Simulation summary

LDA run on MgYAlGe2 (P3m1) finished: cell volume per atom = 21 Å^3/atom
PBEsol run on TaNb2MoP4 (Pmm2) finished: cell volume per atom = 15 Å^3/atom
r2SCAN+D3(BJ)-ATM run on LaScIn2N4 (C2/m) finished: cell volume per atom = 14 Å^3/atom
PET-OMat-S (machine-learned potential) run on Zn3SnO (Pm-3m) finished: cell volume per atom = 16 Å^3/atom